| compound | space group | case | method | volume [Å³/atom] |
|---|---|---|---|---|
| AlB5P6 | Cm | - | DFT-PBE | 13.1 |
| aluminum gallium phosphide (AlGaP2) | P-4m2 | -1.5% axial strain in the [110] direction | PET-OMAD-S (machine-learned potential) | 20.2 |